Compound	Space group	Functional	Result
O4SnV	Cmmm, #65	r²SCAN+U	elastic constant (C11) 492 GPa; elastic constant (C12) 25.0 GPa; elastic constant (C13) 185 GPa; elastic constant (C22) 462 GPa; elastic constant (C23) 151 GPa; elastic constant (C33) 452 GPa
V6W5Al	Cmmm	r2SCAN	formation energy -0.1 eV per atom